Calculated properties

Calculations on a (0 1 0)-oriented surface of Na$_{6}$ZnSn$_{2}$ intermetallic in C2/m (8.1-Å-thick slab) with DFT-PBEsol yield a surface energy γ of 0.44 J/m².